We ran PET-OMat-S (machine-learned potential) on Al₁₂Co₂Ni (#12) (remark: doubtful: the cell and its end members may not have kept one structure) and found that its E_mix (ref. Al₄Co and Al₄Ni, both Cmmm) is 13.64 meV per atom.